DFT results

tetragonal Br2 F4 Rb2 Se1 (I4/mmm, No. 139), Ba incorporated on the Rb sublattice (Ba_Rb), 1 in 8 by PBEsol → substitution energy -2.2 eV